Computed values

Formula  Space group  System  Functional  Remark  Binding energy Eb of the defect pair (negative for attraction) [eV]
ZrAl8B18  R-3m  far pair  HSE06 hybrid DFT  doubtful: it includes the strain energy of another functional's geometry  -0.104